| Crystal | Symmetry | Method | Remark | ΔE_mix vs. P4/nbm SrInAlTe4 and P4/nbm SrInAlSe4 [meV per atom] |
|---|---|---|---|---|
| Sr2In2Al2Te5Se3 | P1 | hybrid DFT (HSE06) | doubtful: it includes the strain energy of another functional's geometry | 16.05 |